Computed values

Within a learned potential, at 300 K with vibrations, on a structure that the potential relaxed and DFT didn't, Nd$_4$N$_3$H (Pm$\bar{3}$m) is found to have a volume at 300 K from a machine-learned potential including vibrational effects of 16.52 Å³ per atom.
Mo$_2$CoGa$_2$B$_2$ (Cmmm) was studied in a learned potential, at 300 K with vibrations, on a structure that the potential relaxed and DFT didn't, where its volume at 300 K from a machine-learned potential including vibrational effects equals 11.51 Å³ per atom.
K$_3$YB$_2$O$_6$ (Pbcn) was studied in a learned potential, at 300 K with vibrations, on a structure that the potential relaxed and DFT didn't, where its volume at 300 K from a machine-learned potential including vibrational effects equals 14.64 Å³ per atom.
Within a learned potential, at 300 K with vibrations, on a structure that the potential relaxed and DFT didn't, La3Pd3Sb4 (I-43d) is found to have a volume at 300 K from a machine-learned potential including vibrational effects of 24.74 Å³ per atom.